Simulation summary

We ran HSE06+D3 on a 2D form of antimony trisulfide (P2_1/c) (1L nanosheet) and found that its calculated band gap is 2.93 eV. In experiments on bulk Sb2S3 (Pnma), the band gap is 1.62 eV. We ran r²SCAN on Ga5AlP4As2(010) surface (Cm) (11.7 Å thin film) and found that its electron affinity is 4.17 eV. When TiPdCuIn(110) surface (F-43m) (6.7 Å thin film) is calculated with HSE06 (remark: doubtful: it includes the strain energy of another functional's geometry), the surface energy is 1.61 J/m². When Cs2RuO2Cl4 (I4/mmm) is calculated with MS-PBEl, the hole mass (harmonic mean over directions) is 4.320 m_e.